At the r²SCAN level, Co2NiGe2 (R3m) (-0.8% uniaxial strain along [11-20]) shows a strain averaged over the two transverse directions of 0.328 %.
At the r²SCAN level, RuNbTa2 (Fm-3m, cubic) shows a ρ(300 K) of 10.2 μΩ·cm.
At the rVV10 level, Hg2BrI (P42cm, tetragonal) (on the lattice of Au2BrI) (remark: without LO-TO splitting) shows a highest phonon wavenumber at q = 0 (without LO–TO splitting) of 137 cm-1.
At the LDA level, Zn3Au2Pt (P4/mmm, tetragonal) shows a density of states N(E) averaged over approximately EF ± 0.2 eV of 0.298 states/eV per atom.
At the HSE level, Sn2Ge2Se2STe (Pm, monoclinic) shows a calculated energy band gap of 0.81 eV.
According to GGA-PBEsol, Sn2Ag2LaSr (P-3m1, trigonal) has a density of states N(E) averaged over approximately EF ± 0.2 eV of 0.462 states/eV per atom, a Hill shear modulus of 30.13 GPa, an E_Hill of 75.43 GPa, an elastic modulus C11 of 118.3 GPa, an elastic modulus C12 of 29.95 GPa and an elastic modulus C13 of 34.84 GPa.
According to HSE, CdHe2TiF6 (Fm-3m) has a calculated energy band gap of 7.06 eV.
At the GGA-PBEsol level, YScAg4 (C2/m) (+1% biaxial strain in the (010) plane) shows a min. optical phonon freq. at Γ (imag. as negative) of 77.50 cm-1.
According to MACE-MPA-0 (machine-learned potential), ZnCdMgO3 (P3m1, trigonal) (-0.75% uniaxial strain along [1-100]) has an atomic volume of 13.7 Å³/atom.
According to WC, Ni10CoMn (C2/m, monoclinic) has a density of states N(E) averaged over approximately EF ± 0.4 eV of 1.276 states/eV per atom, a spin polarization around the Fermi energy of -47.50 % and a maximum site-projected spin moment of 3.098 Bohr magnetons.
According to r2SCAN+D3(BJ), Sn2VS5Se (P3m1, trigonal) (on the lattice of ZrSn2S5Se) has a density of states N(E) averaged over approximately EF ± 0.2 eV of 0.230 states/eV per atom, a spin polarization around the Fermi energy of 84.58 % and a maximum site-projected spin moment of 1.430 Bohr magnetons.
At the r²SCAN level, ZnMg3O4 (P3m1, trigonal) (-0.75% biaxial strain in the (0001) plane) shows an average lattice thermal conductivity at room temperature of 43.62 W/(m K), a basal-plane (⊥ c) lattice thermal conductivity at room temperature of 54.02 W/(m K), a lattice thermal conductivity parallel to c (300 K) of 22.82 W/(m K) and an average κL at room temperature (isotopically pure) of 47.65 W/(m K).
According to r²SCAN, ZnCd2Al3Bi3S3 (Cm) has a min. optical phonon freq. at Γ (imag. as negative) of 41.74 cm-1.
According to GGA-PBEsol, CoAgCuBr4 (I-4, tetragonal) (+3% uniaxial strain along [110]) (remark: without LO-TO splitting) has a highest phonon wavenumber at q = 0 (without LO–TO splitting) of 241 cm-1.
At the SevenNet-l3i5 (machine-learned potential) level, Ga2InN2As (P3m1, trigonal) (+1.2% biaxial strain in the (10-10) plane) (remark: without LO-TO splitting) shows a highest phonon wavenumber at q = 0 (without LO–TO splitting) of 502 cm-1.
According to rev-vdW-DF2, CdI2-type SiS2 has a min. optical phonon freq. at Γ (imag. as negative) of 229.3 cm-1, an average lattice thermal conductivity at room temperature of 22.44 W/(m K), a basal-plane (⊥ c) lattice thermal conductivity at room temperature of 32.34 W/(m K), a lattice thermal conductivity parallel to c (300 K) of 2.640 W/(m K) and an average κL at room temperature (isotopically pure) of 22.74 W/(m K).
At the M06-SX level, Si3C (P-4m2) (-0.8% biaxial strain in the (001) plane) shows a density of states N(E) averaged over approximately EF ± 0.2 eV of 0.068 states/eV per atom.
At the GGA-PBEsol level, BiMgO3 (R-3, rhombohedral) (-2% biaxial strain in the (10-10) plane) shows an atomic volume of 13.2 Å³/atom.
According to mBJ, Al2ScYN4 (R3m, rhombohedral) has a hole effective mass (harmonic mean over directions) of 0.504 m_0.
According to vdW-DF3-opt2, NiBaF6 (R-3m, rhombohedral) (+1% uniaxial strain along [1-100]) has an energy difference ΔE with respect to the unstrained lattice of 0.305 meV/atom and a uniaxial stress (tension positive) of 0.696 GPa.
According to r²SCAN, Pt6HfSi4 (P-6m2, hexagonal) has an atomic volume of 15.3 Å³/atom.
At the r2SCAN+SOC level, Ti2WGe2Si4 (C222) (remark: doubtful: it includes the strain energy of another functional's geometry) shows a formation energy per atom of -0.35 eV per atom.
According to GGA-PBEsol, Rh3As2 (P-3m1) has a crystal density of 9.955 g/cm^3, an avg. NN distance rNN of 2.446 angstrom, an a-axis length of 4.019 angstrom, a c of 5.467 angstrom and a d_avg (Rh site to first-shell neighbours) of 2.499 angstrom.
According to HSE, PbZrO4 (I-4m2, tetragonal) has a calculated energy band gap of 2.91 eV.